Computed values

According to DFT (r2SCAN), Co3Pt7 [C2/m] has a G-modulus of 96 GPa and an E-modulus of 255 GPa.

At the r2SCAN+rVV10 level, YVB4 [Pbam] shows a K0 of 217 GPa.

According to DFT (r2SCAN), La10MgO30Ti7 [P3] has a flatness of the Wulff construction of 1.03.

At the r2SCAN+U level, In11Mo12O48V [Cmmm] shows a K0 of 210 GPa.

At the r2SCAN+rVV10 level, InNaTe2 [Ibam] (treated as non-magnetic) shows an E_f of -0.73 eV per atom.

According to r2SCAN+U, the (331) surface of Ba2NiWO6 [Fm-3m] (remark: may be polar) has a surface energy per unit area of 1.22 J m-2.

According to DFT (r2SCAN), a neutral O vacancy (V(O)) in Mo2O12Y5 [C2/m] (O-rich limit) has an E_form of 5.41 eV.

According to r2SCAN+rVV10, Ca8Mn15NiSb16 [Cm] has an E_f of -0.60 eV per atom.